Calculated properties

Q: What does hybrid DFT (HSE06) give for C on N's site next to S on N's site in wurtzite AlN (space group P63mc) (charge +1, spin 1/2, about Cs symmetry, nucleus: Al with 3 N at 1.85 to 1.86 Å and 1 S at 2.21 Å, 3.15 Å from the atom with the most spin) (remark: the isotropic part lacks core polarization)?
A: The isotropic ²⁷Al HFCC is 6.10 MHz and the ²⁷Al dipolar hyperfine coupling b (A_∥ = a_iso + 2b) is 0.58 MHz.

Q: What does PBEsol on HSE06 geometries give for a Mg dopant on an Al site neighboring Cu at an interstitial site in α-aluminum oxide (space group R-3c) (charge -1, spin 1/2, about C3 symmetry, nucleus: Al with 3 O at 1.79 Å and 1 Cu at 2.12 Å, with the most spin) (remark: this charge is never the stable one; the isotropic part lacks core polarization)?
A: The isotropic ²⁷Al HFCC is 899 MHz and the ²⁷Al dipolar hyperfine coupling b (A_∥ = a_iso + 2b) is 23.5 MHz.